Calculated properties

Q: What does DFT (LDA) give for La-substituted Ga0.75Sc0.25N in the zinc blende structure, with a La cation site fraction of 2.08% (stress-free, one quasi-random Ga35Sc12LaN48 cell) (remark: not checked against measurements)?
A: The a-axis length is 4.565 Å.